Calculated properties

We ran LDA on orthorhombic PtFe7 (space group Pmmm, No. 47) and found that its computed energy band gap is 0.00 eV.

We ran PBEsol+D3(BJ) on hexagonal Tl2MgP2 (space group P6_3/mmc, No. 194) and found that its volume per atom is 22.6 Å³/atom.

When rhombohedral Lu2AsSb (space group R-3m, No. 166) is calculated with GAM, the computed energy band gap is 0.00 eV.

We ran PBEsol on tetragonal Al5NiMn4 (space group P4/mmm, No. 123) and found that its density ρ is 5.489 g/cm³, its average nearest-neighbour interatomic distance is 2.542 Å, its a-axis lattice constant is 2.751 Å, its cell parameter along the c axis is 16.52 Å and its mean Ni-site bond distance (CN = 12) is 2.569 Å.